Computed values

TASK on r2SCAN geometries run on heavily Pb-doped GaN (P6₃mc) at a doping level of 6.1×10²⁰ cm⁻³ (1.39% of Ga replaced), periodic dopants in charge state q = 0, undoped lattice parameters from r2SCAN, w/o SOC (remark: not checked against measurements; the conduction band edge is ill-defined) finished: shift on doping of the lowest level into which the conduction band edge splits (minority spin) = -0.378 eV, spectral weight of the lowest level into which the conduction band edge splits (minority spin) = 58 %, shift on doping of the second-lowest level into which the conduction band edge splits (minority spin) = 0.391 eV, spectral weight of the second-lowest level into which the conduction band edge splits (minority spin) = 41 %
r2SCAN+rVV10 run on unpassivated Al(111) surface, reaction WF6 → WF5* + F* (dissociative adsorption), 1.10 nm² supercell (remark: this method missed its lab check on barriers; a higher saddle may lie on the way; the saddle covers only a later part of the step; the saddle covers only part of the step) finished: reverse barrier = 0.17 eV
LC-ωPBE-D3(BJ)/SMD//B3LYP-D4 run on Ti–O bond cleavage in Ti(OH)₃-OTi(OH)₃ (a cluster model of TiO₂) by HF in aqueous solution, 6 additional explicit waters, etchant concentration 1 mol/L, via initial coordination of the entering group to the metal (remark: this method missed its lab check; the change with temperature is unreliable; the metal has fewer neighbors than in many solids, so may react far more easily than its film; the metal may hold too few waters; ωB97M-V's barriers on metals are below measured ones; forms with a further bridge, which can be much lower, were left out) finished: log10 of the Eyring rate per bond in s⁻¹ (80 °C, 1 mol/L of etchant) = 8.3
DFT (LDA) run on an SnS-type monolayer of Sn2SSe (Sn and S above, Sn and Se below), relaxed from a polar start (remark: not checked against measurements) finished: lattice constant along the armchair axis = 4.177 Å, lattice constant along the zigzag axis = 4.098 Å, thickness between its outer atomic planes = 2.76 Å, polar displacement of the metals along the armchair axis = 0.181 Å, in-plane 2D polarization = 172 pC/m, electrostatic potential step (vacuum above minus below) = 0.031 V
DFT-r2SCAN run on amorphous In-Zn oxide (In:Zn = 1:2), In atom (bonded to 6 O and 1 H; to 6 O without the defect; 1.91 Å from the defect) at interstitial H (charge -1; as H on metal; nearest metals Zn at 1.6 Å, In at 1.9 Å, Zn at 2.1 Å, Zn at 2.6 Å and Zn at 3.2 Å) (remark: not checked against measurements; a learned potential made the glass; usually not the lowest form at this charge; without the cell's charged background, about 0.2 eV higher per unit of positive charge; with the core hole its sign may differ) finished: initial-state In 1s binding-energy shift (relative to its element's mean in the defect-free film) = 0.25 eV, initial-state In 1s binding-energy shift (relative to the same atom without the defect) = 0.60 eV
RPBE run on Si (space group Fd3̄m), ordered alloy formed by replacing 1 out of every 16 Si atoms with S, Si₁₅S (R3m), uncharged cell (remark: a metastable form, as the cell has a lower one with no load) finished: mean lattice constant a (of the host's cell) = 5.496 Å, mean cell angle α (of the host's cell) = 89.34 degrees, mean cell angle β (of the host's cell) = 89.34 degrees, mean cell angle γ (of the host's cell) = 89.34 degrees
DFT-r2SCAN run on AlAs, oxygen–hydrogen defect pair (O_{As}–Hᵢ), charge +2, Cs symmetry, atom: the defect's H, with 1 O as neighbours finished: single-atom (Einstein) wavenumber (stiffest axis, with all other atoms held) = 3391 cm-1, single-atom (Einstein) wavenumber (middle axis, with all other atoms held) = 1054 cm-1, single-atom (Einstein) wavenumber (softest axis, with all other atoms held) = 511 cm-1
DFT-r2SCAN run on GaN, indium–nitrogen defect pair (In_{Ga}–Nᵢ), spin-polarized, total moment 1 μB at charge state +2 and 2 μB at charge state +1 (remark: the pair isn't bound at some charges; one charge would lose its carrier to a band; from an extrapolated curve; such barriers missed their lab check, and real ones can be far lower) finished: Marcus capture barrier (electron capture at charge +2) = 1.07 eV, Marcus capture barrier (hole capture at charge +1) = 0.20 eV
PBEsol ΔSCF on r2SCAN+rVV10 geometries run on β-Si₃N₄(0001) slab terminated by 6.0 NH₂ and 6.0 NH per square nanometer of surface, Ta atom (in C12H29N3Ta; bonded to 3 N, and to N of the surface) of the adsorbed product of the step N-H* + Ta(NtBu)(NEt2)3 → N-Ta(NtBu)(NEt2)2* + HNEt2, adsorbate coverage of 0.67 per nm² (remark: its lab check passed, but had no case like this; its calibration, in a metal, may not carry over; the product may have lower forms; less sure for a transition metal in a compound) finished: core-level Ta 4f7/2 binding energy (from the vacuum level of the adsorbate-free surface, calibrated to one measured line) = 27.85 eV
rev-vdW-DF2 run on the reaction MoCl5* + Al* → MoCl4* + AlCl* on Mo(321) precovered with 5.4 Al per nm², 1.11 nm² cell finished: Mo-Cl distance in the transition state (breaking bond) = 3.26 Å, Cl-Al distance in the transition state (forming bond) = 2.40 Å, magnitude of the transition state's imaginary frequency (rigid slab) = 44 cm-1, net Bader charge on the adsorbate in the transition state = -1.78 e, zero-point correction to the forward barrier = -0.02 eV
rev-vdW-DF2 run on CH3C(CH3)NCCHN adsorbed on Co/Si-terminated CoSi2(110) finished: net Bader charge on the adsorbate = -1.64 e, work function change on adsorption (one adsorbate per 1.21 nm²) = -1.16 eV, highest harmonic wavenumber of the adsorbate = 3042 cm-1
HSE06 ΔSCF on r2SCAN+rVV10 geometries run on clean monoclinic HfO₂(1̄11) slab, Ta atom (in F4Ta; bonded to 4 F, and to 3 O of the surface) of reacted TaF5 (split into F4Ta (on Hf and O) and F (on Hf)), adsorbate coverage of 0.76 per nm² (remark: not checked against measurements; other products may be lower; less sure for a transition metal in a compound) finished: core-level Ta 4f7/2 binding-energy shift (relative to Ta bonded to 5 F in gaseous TaF5) = -3.52 eV
PBE0-D3(BJ) on r2SCAN+rVV10 geometries run on amorphous hydrogenated silicon carbonitride (a-SiCN:H) containing 21 at.% hydrogen (Si₄₆N₃₂C₂₆H₂₈ model), reaction Si-C + HCl → Si-Cl + H-C of one molecule with one Si-C bond, scissile bond 1.94 Å, one site picked for a low-lying TS, Si reaction center bound to 2 N and 2 C, departing C bound to 4 Si at 85°, 91° and 134° from the scissile bond (remark: the glass is a bond-switching model; this glass's gap and easiest reactions may be those of defects; the highest of 2 saddles; a higher saddle may lie on the way) finished: computed gap of the cell at Γ (at the transition state) = 3.24 eV
rev-vdW-DF2 run on double-layer MoSSe with AbA BcB stacking order and S-terminated outer surfaces (planes S, Mo, Se, Se, Mo, S), under -2% biaxial strain, stacking listed bottom to top, anions in uppercase (remark: not checked against measurements; sensitive to the choice of valence shells) finished: interlayer spacing between the facing atomic planes = 3.249 Å
DFT-r2SCAN run on a-InGaZnO (In:Ga:Zn = 1:1:2), O atom (bonded to 1 In, 1 Ga and 2 Zn; 2.94 Å from the defect) at interstitial H (charge -1; as H on metal; nearest metals Zn at 1.6 Å, Zn at 1.9 Å, Ga at 2.5 Å, Zn at 2.6 Å and Ga at 3.0 Å) (remark: not checked against measurements; a learned potential made the glass; usually not the lowest form at this charge; without the cell's charged background, about 0.2 eV higher per unit of positive charge; with the core hole its sign may differ) finished: initial-state O 1s binding-energy shift (relative to its element's mean in the defect-free film) = -0.41 eV, initial-state O 1s binding-energy shift (relative to the same atom without the defect) = -0.17 eV
r2SCAN ΔSCF on r2SCAN+rVV10 geometries run on α-cristobalite SiO2(101) with 2.4 OSiMe3 and 2.4 OH per nm², C atom (in a molecule with no bond to the surface; bonded to H, O and C) of intact adsorbed butanal, coverage 0.61 per nm² (remark: its lab check passed, but had no case like this; one of several forms of this termination; at best metastable, as a reacted form is lower; less sure, as electrons probably drifted into a level that the hole pulls down) finished: core-level C 1s binding energy (from the vacuum level of the adsorbate-free surface, calibrated to one measured line) = 292.77 eV